crystal	experimental value	theory	formation energy [eV/atom]
gamma-germanium nitride	Ge3N4 (phase not stated): formation enthalpy -65.3 kJ/mol, or -0.0967 eV/atom (298 K)	PBE	0.08